The band of the O-H stretch of OH bonded to Hf and Si (one mode per cell) at the reacting site before the step O-Hf(OMe)3* + H2O → O-Hf(OH)(OMe)2* + MeOH (earlier: Hf(OMe)4 monomer binds at O-H and loses OMe as MeOH) on alpha-cristobalite SiO2 (101) surface carrying 4.9 × 10¹⁴ single silanols/cm² (1.6 nm² cell) was studied in r2SCAN+rVV10 (remark: not checked against measurements), where its infrared intensity (per cell, field normal to the surface) equals 14 km/mol.